DFT results

r²SCAN+rVV10 gives ordered AlAs$_{0.5}$P$_{0.5}$ (#122) a calculated band gap of 1.78 eV.
DFT (r2SCAN) gives Al$_{9}$Ho$_{11}$Ni$_{4}$ (#65) a volume of 20.9 Å³/atom.
DD-r²SCANH with spin-orbit coupling predicts that GaAlCl4 (P21/c) has a calculated band gap of 7.20 eV.
DFT (r2SCAN) gives O$_{4}$PbZr (#4) a magnetic moment of 0.00 μB/atom.
DFT-PBEsol predicts that YMoC2 (Pnma) has a density of 6.84 g/cm³, an energy above competing phases of 37 meV/atom and a states at Fermi level of 0.38 per eV per atom.
DFT (r2SCAN) predicts that Ba$_{3}$OSi (#62) has a volume of 30.9 Å³/atom.
hybrid DFT (HSE06) predicts that NbO$_{8}$P$_{2}$Rb (#14) has a calculated least direct gap of 5.13 eV.
DFT (r2SCAN) gives Ga$_{2}$Mg$_{4}$Sr (#65) a shear modulus of 29 GPa and a Young's modulus of 72 GPa.